Simulation summary

We ran r²SCAN+U on Sr2CeTi2O7 (I4/mmm) and found that its 5d orbital population per Ce atom (occupied states) is 1.1, its band center ε_5d − EF of occupied Ce states is -6.15 eV, its 4f orbital population per Ce atom (occupied states) is 1.2, its band center ε_4f − EF of occupied Ce states is -2.00 eV, its 3d orbital population per Ti atom (occupied states) is 2.0 and its band center ε_3d − EF of occupied Ti states is -5.55 eV.